Calculated properties

compound & space group & method & remark & result \\
\hline
tetragonal AgSb2F11 & I4/mcm, no. 140 & DFT-r2SCAN & - & average QTAIM charge of Ag 0.91 e; average QTAIM charge of Sb 3.39 e; average QTAIM charge of F -0.70 e \\
monoclinic La2NiZn & P2_1/m, no. 11 & DFT-r2SCAN & - & bare conduction-electron plasma energy Ep 2.57 eV; lowest principal unscreened plasma frequency 2.08 eV; energy of the lowest-lying plasmon 11.75 eV; plasmonic FOM (−Re ε/Im ε) at 633 nm 0.28; αs (opaque sample) 39 %; luminous transmittance T_lum for a 10 nm thin film 27 % \\
LaYNiRh & Amm2 & DFT-r2SCAN & - & Im ε_inter at ħω = 3 eV 14; Im ε_inter at ħω = 5 eV 6.8 \\
tetragonal NdNi2B2C & I4/mmm, no. 139 & DFT-r2SCAN & metallic, and in good metals electrons carry most of the heat & bulk/shear modulus ratio 2.35; speed of sound (longitudinal) 6.30 km/s; shear wave velocity 3.28 km/s; Debye velocity 3.67 km/s; Debye temperature θD 488 K; minimum lattice thermal conductivity κ_min 1.4 W m-1 K-1 \\
monoclinic CsTlMgBr4 & P2_1/m, no. 11 & r2SCAN+rVV10 & - & effective electron mass at 3° to the a direction 0.57 m₀; me*[010] 0.59 m₀; effective electron mass at 3° to the ab-plane normal 3.3 m₀ \\
Y4BBr6 & C2/c & r2SCAN+rVV10 & - & magnetic moment 0.03 Bohr magnetons per atom \\
AcPdSbH & P3m1 & DFT-r2SCAN & - & Fermi-level density of states g(EF) in the presence of SOC 0.24 per eV per atom \\
triclinic TlAg2UCl8 & P-1, no. 2 & DFT-HSE06 & - & largest sphere-integrated U moment magnitude 1.07 Bohr magnetons \\